Computed values

r²SCAN run on monoclinic sodium titanium oxide (Na2Ti3O7) (P2_1/m) finished: self-trapped hole (STH) level above E_v = 2.41 eV, self-trapped hole (STH) binding energy = 1.01 eV, O-centered hole polaron level depth = 2.41 eV
r²SCAN run on monoclinic scandium niobium oxide (ScNbO4) (P2_1/c) finished: self-trapped hole (STH) level above E_v = 1.96 eV, self-trapped hole (STH) binding energy = 0.719 eV
r²SCAN run on triclinic Er2(SeO3)3 (P-1) finished: self-trapped hole (STH) level above E_v = 1.76 eV, self-trapped hole (STH) binding energy = 0.642 eV
r2SCAN+rVV10 run on monoclinic La2O(CN2)2 (C2/c) finished: self-trapped hole (STH) level above E_v = 1.08 eV, self-trapped hole (STH) binding energy = 0.32 eV
r²SCAN run on Mg3NF3 (Pm-3m) finished: self-trapped hole (STH) level above E_v = 2.59 eV, self-trapped hole (STH) binding energy = 1.05 eV, activation energy for hole hopping = 0.50 eV
r2SCAN+rVV10 run on Ca4NCl5 (C2/m) finished: self-trapped hole (STH) level above E_v = 1.51 eV, self-trapped hole (STH) binding energy = 0.659 eV
r²SCAN run on ilmenite-type MgSnO3 (R-3) finished: self-trapped hole (STH) level above E_v = 1.81 eV, self-trapped hole (STH) binding energy = 0.673 eV
r²SCAN run on trigonal GaGeO3 (P-31m) finished: self-trapped hole (STH) level above E_v = 1.07 eV, self-trapped hole (STH) binding energy = 0.25 eV
r²SCAN run on tetragonal lithium mercury hafnium fluoride (Li2HgHfF8) (I-4) finished: self-trapped hole (STH) level above E_v = 3.28 eV, self-trapped hole (STH) binding energy = 1.41 eV, activation energy for hole hopping = 0.635 eV
r2SCAN+rVV10 run on orthorhombic strontium lanthanum oxide (Sr2La2O5) (Cmce) finished: self-trapped hole (STH) level above E_v = 1.32 eV, self-trapped hole (STH) binding energy = 0.388 eV
r²SCAN run on cubic strontium hafnium oxide (Sr6HfO8) (Fm-3m) finished: self-trapped hole (STH) level above E_v = 1.70 eV, self-trapped hole (STH) binding energy = 0.62 eV
r²SCAN run on orthorhombic cesium yttrium cadmium selenide (CsYCdSe3) (Cmcm) finished: self-trapped hole (STH) level above E_v = 1.18 eV, self-trapped hole (STH) binding energy = 0.201 eV
r²SCAN run on α-BiTaO4 finished: self-trapped hole (STH) level above E_v = 1.54 eV, self-trapped hole (STH) binding energy = 0.424 eV
r²SCAN run on orthorhombic strontium zirconium oxide (Sr4Zr3O10) (Pbca) finished: self-trapped hole (STH) level above E_v = 1.97 eV, self-trapped hole (STH) binding energy = 0.74 eV, O-centered hole polaron level depth = 1.97 eV
r²SCAN run on alpha-Al2O3 (R-3c) finished: self-trapped hole (STH) level above E_v = 2.37 eV, self-trapped hole (STH) binding energy = 0.806 eV
r²SCAN run on cubic barium strontium oxide (BaSr3O4) (Pm-3m) finished: self-trapped hole (STH) level above E_v = 1.13 eV, self-trapped hole (STH) binding energy = 0.39 eV
r²SCAN run on Sc2GeO5 (C2/c) finished: self-trapped hole (STH) level above E_v = 2.48 eV, self-trapped hole (STH) binding energy = 1.067 eV
r²SCAN run on β-K2SO4-type Ba2SiO4 finished: self-trapped hole (STH) level above E_v = 1.96 eV, self-trapped hole (STH) binding energy = 0.72 eV, O-centered hole polaron level depth = 1.96 eV
r²SCAN run on Ba2Ta2O7 (Cmcm) finished: self-trapped hole (STH) level above E_v = 2.65 eV, self-trapped hole (STH) binding energy = 0.93 eV
r²SCAN run on K2NiF4-type Ba2PbO4 finished: self-trapped hole (STH) level above E_v = 1.37 eV, self-trapped hole (STH) binding energy = 0.316 eV
r²SCAN run on t-LaVO4 finished: self-trapped hole (STH) level above E_v = 0.97 eV, self-trapped hole (STH) binding energy = 0.397 eV
r²SCAN run on monoclinic hafnium tin oxide (Hf3SnO8) (P2) finished: self-trapped hole (STH) level above E_v = 1.98 eV, self-trapped hole (STH) binding energy = 0.74 eV, O-centered hole polaron level depth = 1.98 eV
r²SCAN run on monoclinic YScO2(O2) (Cm) finished: self-trapped hole (STH) level above E_v = 1.85 eV, self-trapped hole (STH) binding energy = 0.685 eV
r²SCAN run on orthorhombic aluminum tantalum oxide (AlTaO4) (Pbcn) finished: self-trapped hole (STH) level above E_v = 2.06 eV, self-trapped hole (STH) binding energy = 0.704 eV